[DFT (r2SCAN)] Ca2Ir4GeAs3 (space group P-4m2): width of hyperbolic range = 0.00 eV, mean interband ε2 from 800 to 2500 nm = 36
[DFT (r2SCAN)] Mg2Ag2Zn3 (space group C2/m): width of hyperbolic range = 0.00 eV, mean interband ε2 from 800 to 2500 nm = 41
[r²SCAN+rVV10] MgBi2 (space group Cmcm): width of hyperbolic range = 0.00 eV, mean interband ε2 from 800 to 2500 nm = 42
[DFT (r2SCAN)] Ba2CaMg3 (space group P4/mmm): width of hyperbolic range = 0.00 eV, mean interband ε2 from 800 to 2500 nm = 24